Simulation summary

r²SCAN fit to orders, Monte Carlo predicts that VO2 (P2_1/c) (transition: Curie) has a Curie temperature from energy mapping of 179 K.
r²SCAN+U fit to orders, Monte Carlo gives FeV(BO3)2 (R-3) (transition: Curie) a Curie temperature from energy mapping of 180 K.
r²SCAN+U fit to orders, Monte Carlo gives FeF2 (C2/m) (transition: Curie) a Curie temperature from energy mapping of 50 K. Experimentally, FeF2 (amorphous) has a Curie temperature of 21 K.
r²SCAN+U fit to orders, Monte Carlo predicts that LiFe5O8 (F-43m) (transition: Curie) has a Curie temperature from energy mapping of 372 K. Measurements on LiFe5O8 (P4332) find a Curie temperature of 903 K.
r²SCAN+U fit to orders, Monte Carlo gives KNiCrF6 (F-43m) (transition: Curie) a Curie temperature from energy mapping of 100 K.
r²SCAN+U fit to orders, Monte Carlo gives Ba2MnFeO6 (R-3m) (transition: Curie) a Curie temperature from energy mapping of 79 K.
r²SCAN+U fit to orders, Monte Carlo predicts that CoMnF6 (R-3) has a Curie temperature from energy mapping of 24 K.
r²SCAN fit to orders, Monte Carlo gives KCrI3 (Pnma) a Curie temperature from energy mapping of 226 K.
r²SCAN+U fit to orders, Monte Carlo predicts that NiF3 (R-3) has a Curie temperature from energy mapping of 84 K.
r²SCAN+U fit to orders, Monte Carlo gives Na2NiFeF7 weberite (transition: Curie) a Curie temperature from energy mapping of 88 K. In experiments on it, the Curie temperature is 88 K (weberite).
r²SCAN+U fit to orders, Monte Carlo gives SmMnO3 (Pnma) a Curie temperature from energy mapping of 131 K.
r²SCAN+U fit to orders, Monte Carlo gives NaMnCl4 (R-3) (transition: Curie) a Curie temperature from energy mapping of 81 K.
r²SCAN+U fit to orders, Monte Carlo predicts that NiMn2O4 (Imma) (transition: Curie) has a Curie temperature from energy mapping of 230 K. Experimentally, NiMn2O4 (Fd-3m) has a Curie temperature of 116 K (cation distribution parameter y = 0.93).
r²SCAN+U fit to orders, Monte Carlo predicts that MnBr2 (C2/m) (transition: Curie) has a Curie temperature from energy mapping of 41 K.
r²SCAN+U fit to orders, Monte Carlo predicts that CrVO3F (Amm2) has a Curie temperature from energy mapping of 202 K.
r²SCAN+U fit to orders, Monte Carlo gives MnVO4 (I41md) (transition: Curie) a Curie temperature from energy mapping of 216 K.
r²SCAN+rVV10 fit to orders, Monte Carlo gives K2Mn4As3F (I-4m2) (transition: Curie) a Curie temperature from energy mapping of 375 K.
r²SCAN+rVV10 fit to orders, Monte Carlo gives Na4Cu3Cr6S12 (P1) (transition: Curie) a Curie temperature from energy mapping of 116 K.
r²SCAN+U fit to orders, Monte Carlo predicts that Co3Fe9O16 (P-4m2) (transition: Curie) has a Curie temperature from energy mapping of 322 K. Measurements on Co0.75Fe2.25O4 (alloy, spinel, Fd-3m) find a Curie temperature of 530 °C.
r²SCAN fit to orders, Monte Carlo gives RbCr5Te4Se4 (C2/m) a Curie temperature from energy mapping of 213 K.
r²SCAN+U fit to orders, Monte Carlo gives NiCoF6 (P-1) a Curie temperature from energy mapping of 228 K.
r²SCAN+U fit to orders, Monte Carlo predicts that Ac2NiMnO6 (R-3) (transition: Curie) has a Curie temperature from energy mapping of 331 K.
r²SCAN+U fit to orders, Monte Carlo predicts that Fe2GaMoO6 (R3) (transition: Curie) has a Curie temperature from energy mapping of 568 K.
r²SCAN+U fit to orders, Monte Carlo predicts that Sr2MnUO6 (R-3) has a Curie temperature from energy mapping of 35 K.
r²SCAN fit to orders, Monte Carlo gives CrNbVO6 (P4_2nm) (transition: Curie) a Curie temperature from energy mapping of 131 K.
r²SCAN+U fit to orders, Monte Carlo predicts that V2O3F (Amm2) (transition: Curie) has a Curie temperature from energy mapping of 218 K.
r²SCAN+U fit to orders, Monte Carlo gives CoMnF4 (Cmmm) (transition: Curie) a Curie temperature from energy mapping of 66 K.